{"formula": "tetragonal PbTiO2S", "sg": "P4mm, tetragonal", "xc": "MS2", "remark": "doubtful: it includes the strain energy of another functional's geometry", "ΔEf [eV/atom]": -1.89}
{"formula": "BaAl2B2O7", "sg": "R32", "case": "+3% biaxial strain in the (0001) plane, other dimensions held", "xc": "revPBE+D3", "remark": "doubtful", "mh* (harmonic average over directions) [m0]": 4.913}